[DFT-HSE06] quartz (SiO2) in P3221, No. 154, nitrogen–copper defect pair (N_O–Cu_i), charge -1, spin 1/2, about C1 symmetry, nucleus: N with 2 Si at 1.64 Å and 1 Cu at 1.90 Å, part of the defect, 1.9 Å from the atom with the most spin (remark: this charge is never the stable one): net p spin on the atom (in its PAW sphere) = 0.020 electrons
[r2SCAN+rVV10//rev-vdW-DF2] H-elimination step cyclo[CCCHCH(O)CHCH]* → cyclo[CCCCHCH(O)CH]* + H* on an Mo(110) slab (remark: the same calculation in rev-vdW-DF2 missed its lab check): activation barrier from the adsorbed reactant = 1.35 eV
[transition-state theory with Eckart tunneling on PW6B95-D3(BJ)//ωB97X-D3(BJ)] gas-phase reaction MoO2Br2 + SiH(OSiH3)3 → MoH(O)(OSi(OSiH3)3)Br2, second reactant: a molecular model of a hydride; surface modeled: silica (remark: not checked against measurements): log10 of the rate constant in cm³ molecule⁻¹ s⁻¹ (100 °C, high-pressure limit) = -24.6, log10 of the rate constant in cm³ molecule⁻¹ s⁻¹ (200 °C, high-pressure limit) = -22.9, log10 of the rate constant in cm³ molecule⁻¹ s⁻¹ (300 °C, high-pressure limit) = -21.7, log10 of the rate constant in cm³ molecule⁻¹ s⁻¹ (400 °C, high-pressure limit) = -20.9
[RPBE-D3//r2SCAN+rVV10] HBr adsorbed on fluorinated bixbyite In2O3(111), with 3.4 bridging F per nm², coverage 0.56 per nm², intact (remark: not checked against measurements; at best metastable, as a reacted form is lower in r2SCAN+rVV10): adsorption energy (negative if bound) = -0.39 eV